N12 gives a neutral Ru vacancy (8-fold site) in Ru₂CoNi₂Al₃ in R3m, rhombohedral (32 atoms/cell) a density of states within about 0.4 eV of the Fermi level of 0.796 states/eV per atom, a spin polarisation near the Fermi level of -37.98 %, a net spin moment of the cell of 8.497 μB and a largest spin moment on one atom of 1.503 μB.
SOGGA predicts that Ti₅W₃C₄ in R3m, rhombohedral has a density of states within about 0.4 eV of the Fermi level of 0.676 states/eV per atom.
DFT-LDA predicts that a neutral Pd vacancy in CaPdIn₄ in P2₁/m, monoclinic (24 atoms/cell) has a density of states within about 0.4 eV of the Fermi level of 0.407 states/eV per atom.
optPBE-vdW predicts that Ga incorporated on the Zn sublattice (next to 1 Ni, 7 Rh and 6 Zn) in Rh₂NiZn₃ in P3̄m1, trigonal (substitution level 1/18) has a density of states within about 0.4 eV of the Fermi level of 0.452 states/eV per atom.
r2SCAN meta-GGA gives a neutral Sn vacancy (site 3 of 3) in Ba₂Ir₃AgSn₄ in P4̄m2, tetragonal (30 atoms/cell) a density of states within about 0.4 eV of the Fermi level of 0.565 states/eV per atom.
HSE06 hybrid DFT predicts that NbPt6In in P4/mmm has a density of states within about 0.4 eV of the Fermi level of 0.201 states/eV per atom.
r2SCAN meta-GGA gives Zr₃PtNiAuZn₃ in P3, trigonal a density of states within about 0.4 eV of the Fermi level of 0.563 states/eV per atom.
r2SCAN meta-GGA gives tin(II) sulfide (SnS) in Amm2, orthorhombic a density of states within about 0.4 eV of the Fermi level of 0.049 states/eV per atom.
LAK gives Y₃ZrO in Pm3̄m, cubic a density of states within about 0.4 eV of the Fermi level of 1.170 states/eV per atom.
r2SCAN meta-GGA predicts that BaCuZnAl in R3m has a density of states within about 0.4 eV of the Fermi level of 0.521 states/eV per atom.
HSE06+D3(BJ) predicts that HfTa₂SnSe₈ in P2/m, monoclinic has a density of states within about 0.4 eV of the Fermi level of 0.169 states/eV per atom.
r2SCAN+SOC gives Hg incorporated on the Al sublattice (3-fold site) in Ga₂Al₂N₃P in R3m, rhombohedral (substitution level 1/8) a density of states within about 0.4 eV of the Fermi level of 0.046 states/eV per atom.
rMS-RPBEl gives L12 titanium trialuminide in Pm3̄m, cubic a density of states within about 0.4 eV of the Fermi level of 0.544 states/eV per atom.
HSE06 hybrid DFT gives a neutral Hf vacancy in HfWN in P3m1, trigonal (27 atoms/cell) a density of states within about 0.4 eV of the Fermi level of 0.312 states/eV per atom.
HSE06 hybrid DFT gives a neutral Al vacancy (site 3 of 3) in La2Ag3GaAl4 in P-4m2 (30-atom cell) a density of states within about 0.4 eV of the Fermi level of 0.442 states/eV per atom.
r2SCAN+rVV10 gives a neutral Si vacancy in YNiCuSi₂ in I4̄m2, tetragonal (25 atoms/cell) a density of states within about 0.4 eV of the Fermi level of 0.457 states/eV per atom.
HSE06 hybrid DFT predicts that Zn incorporated on the In sublattice in Ca₅In₂ in C2/c, monoclinic (substitution level 1/8) has a density of states within about 0.4 eV of the Fermi level of 0.496 states/eV per atom.
DFT (PBEsol) predicts that Cu incorporated on the Al sublattice in NiAs-type aluminium phosphide (substitution level 1/18) has a density of states within about 0.4 eV of the Fermi level of 0.252 states/eV per atom.
DFT (PBEsol) gives HfRh₆SiP₃ in P6̄, hexagonal a density of states within about 0.4 eV of the Fermi level of 0.456 states/eV per atom, an elastic constant C11 of 354.1 GPa, an elastic constant C12 of 149.7 GPa, an elastic constant C13 of 166.0 GPa, an elastic constant C33 of 254.4 GPa and an elastic constant C44 of -8.19 GPa.
DFT (PBEsol) gives a neutral Nb vacancy (site 3 of 3) in Nb₃CN₂ in P6̄m2, hexagonal (48 atoms/cell) a density of states within about 0.4 eV of the Fermi level of 0.360 states/eV per atom.
TM gives a neutral Cu vacancy in PdCuAl₂ in P4/mmm, tetragonal (32 atoms/cell) a density of states within about 0.4 eV of the Fermi level of 0.221 states/eV per atom.
GAM predicts that Sc4FeCo3 in Fmmm has a density of states within about 0.4 eV of the Fermi level of 1.017 states/eV per atom.
optPBE-vdW gives Pd4CdGa in P1 a density of states within about 0.4 eV of the Fermi level of 0.344 states/eV per atom.
HSE12s gives a neutral O interstitial defect in CaCu₂In in Pmma, orthorhombic (32 atoms/cell) a density of states within about 0.4 eV of the Fermi level of 0.303 states/eV per atom.
HSE06 hybrid DFT predicts that Te incorporated on the P sublattice in Y₆SbP₂S₃ in C2/m, monoclinic (doped with 12.5% tellurium) has a density of states within about 0.4 eV of the Fermi level of 0.285 states/eV per atom.
rev-vdW-DF2 gives In substituting for Cu in Ca2CuO3 in Immm (1 in 5) a density of states within about 0.4 eV of the Fermi level of 0.166 states/eV per atom.
DFT (PBEsol) predicts that a neutral O vacancy (2-fold site) in FeBiO4 in I41md (36-atom cell) has a density of states within about 0.4 eV of the Fermi level of 0.263 states/eV per atom, a spin polarisation near the Fermi level of -9.36 %, a net spin moment of the cell of 20.39 μB and a largest spin moment on one atom of 3.239 μB.
DFT (PBEsol) predicts that Mo₂Al₂B₇C in Fmm2, orthorhombic (two dopants in close proximity) has a density of states within about 0.4 eV of the Fermi level of 0.280 states/eV per atom and an interaction energy of the pair (negative for attraction) of 0.566 eV.
mBEEF predicts that Ca₂MgAg₃Al₄ in P4̄m2, tetragonal has a density of states within about 0.4 eV of the Fermi level of 0.478 states/eV per atom.
AM05 predicts that Sb incorporated on the Ge sublattice (8-fold site) in Ca₂ScPd₄Ge₃ in P4̄m2, tetragonal (doped with 16.7% antimony) has a density of states within about 0.4 eV of the Fermi level of 0.551 states/eV per atom.
rev-vdW-DF2 predicts that WPd₇ in I4/mmm, tetragonal has a density of states within about 0.4 eV of the Fermi level of 0.870 states/eV per atom.
DFT (PBEsol) gives As incorporated on the P sublattice in BaPd₂PSb in Fmmm, orthorhombic (substitution level 1/6) a density of states within about 0.4 eV of the Fermi level of 0.440 states/eV per atom.